Calculated properties

* complex of Nb(N(CH₃)₂)4(HCOO) with HN(CH₃)₂ formed in the gas-phase protolysis of Nb(N(CH₃)₂)5 by HCOOH, singlet state: ωB97X-D3(BJ) r_Nb–N (bond cleaved in the reaction) 2.47 Å, Mayer bond index of the Nb-N bond that the reaction cleaves 0.32, r_H–O (bond cleaved in the reaction) 1.89 Å, Mayer bond index of the H-O bond that the reaction cleaves 0.11, distance between the Nb and O atoms that become bonded in the reaction 2.12 Å, Mayer bond order (MBO) of the Nb–O bond created during the reaction 0.52